Ni3SnN (Pm-3m), -3% biaxial strain in the (111) plane | HISS | average volume per atom: 11.2 Å3/atom